Simulation summary

r2SCAN+rVV10 run on CsGdHgSe3 (Cmcm) finished: gap slope with pressure = 28.7 meV/GPa, computed gap slope with log volume = -0.75 eV, computed least direct gap slope with log volume = -0.75 eV, log moment slope with log volume = 0.01, hydrostatic bulk modulus = 26.2 GPa
r2SCAN run on BiGaO3 (Pmc2_1) finished: gap slope with pressure = 6.8 meV/GPa, computed gap slope with log volume = -0.65 eV, computed least direct gap slope with log volume = -2.25 eV, hydrostatic bulk modulus = 95.2 GPa
r2SCAN+U run on F6MnZn (R-3) finished: gap slope with pressure = 26.8 meV/GPa, computed gap slope with log volume = -0.87 eV, computed least direct gap slope with log volume = -0.87 eV, log moment slope with log volume = 0.04, hydrostatic bulk modulus = 32.3 GPa
r2SCAN+rVV10 run on AuIn5Se8 (C2) finished: gap slope with pressure = -2.4 meV/GPa, computed gap slope with log volume = 0.08 eV, computed least direct gap slope with log volume = 0.08 eV, hydrostatic bulk modulus = 34.2 GPa
r2SCAN run on Ba2LaO6Sb (R-3) finished: gap slope with pressure = 62.3 meV/GPa, computed gap slope with log volume = -7.95 eV, computed least direct gap slope with log volume = -7.95 eV, hydrostatic bulk modulus = 128 GPa
r2SCAN+U+rVV10 run on CoHPO3·H2O (Pca2_1) finished: gap slope with pressure = -8.8 meV/GPa, computed gap slope with log volume = 0.44 eV, computed least direct gap slope with log volume = 0.37 eV, log moment slope with log volume = 0.00, hydrostatic bulk modulus = 49.9 GPa
r2SCAN run on Cd2KP3Zn2 (R-3m) finished: gap slope with pressure = 76.2 meV/GPa, computed gap slope with log volume = -3.76 eV, computed least direct gap slope with log volume = -3.76 eV, hydrostatic bulk modulus = 49.4 GPa
r2SCAN+rVV10 run on Y2TeS2 (P-3m1) finished: gap slope with pressure = -6.7 meV/GPa, computed gap slope with log volume = 0.45 eV, computed least direct gap slope with log volume = 1.78 eV, hydrostatic bulk modulus = 67.6 GPa
r2SCAN+U run on Ba2MnSbO6 (I4/mmm) finished: gap slope with pressure = -55.6 meV/GPa, computed gap slope with log volume = 7.13 eV, computed least direct gap slope with log volume = 5.74 eV, log moment slope with log volume = 0.18, hydrostatic bulk modulus = 128 GPa
r2SCAN+U run on rhodonite (CaMn4O15Si5) finished: gap slope with pressure = 2.3 meV/GPa, computed gap slope with log volume = -0.24 eV, computed least direct gap slope with log volume = 0.19 eV, log moment slope with log volume = 0.05, hydrostatic bulk modulus = 107 GPa
r2SCAN+rVV10 run on Cl4CsH18N6O8Ru (R-3) finished: gap slope with pressure = -13.1 meV/GPa, computed gap slope with log volume = 0.28 eV, computed least direct gap slope with log volume = 0.28 eV, hydrostatic bulk modulus = 21.3 GPa
r2SCAN run on hemimorphite (Zn4Si2O7(OH)2·H2O) finished: gap slope with pressure = 24.7 meV/GPa, computed gap slope with log volume = -2.08 eV, computed least direct gap slope with log volume = -2.01 eV, hydrostatic bulk modulus = 84.4 GPa [experimental value: bulk modulus 74 GPa (hemimorphite, single crystal, 298 K, adiabatic, Voigt-Reuss-Hill average from single-crystal moduli, Brillouin spectroscopy)]
r2SCAN run on Ca3SiO (Pm-3m) finished: gap slope with pressure = -25.2 meV/GPa, computed gap slope with log volume = 1.67 eV, computed least direct gap slope with log volume = 1.67 eV, hydrostatic bulk modulus = 66.0 GPa
r2SCAN run on N9Si3Y5 (Cmce) finished: gap slope with pressure = -5.2 meV/GPa, computed gap slope with log volume = 0.79 eV, computed least direct gap slope with log volume = 0.97 eV, hydrostatic bulk modulus = 151 GPa
r2SCAN+rVV10 run on Ag4BiF7 (C2/m) finished: gap slope with pressure = -20.7 meV/GPa, computed gap slope with log volume = 0.80 eV, computed least direct gap slope with log volume = 1.69 eV, hydrostatic bulk modulus = 38.8 GPa
r2SCAN run on MgO8Ru2Sr (P-3m1) finished: gap slope with pressure = -12.8 meV/GPa, computed gap slope with log volume = 0.80 eV, computed least direct gap slope with log volume = 0.92 eV, log moment slope with log volume = 0.07, hydrostatic bulk modulus = 62.7 GPa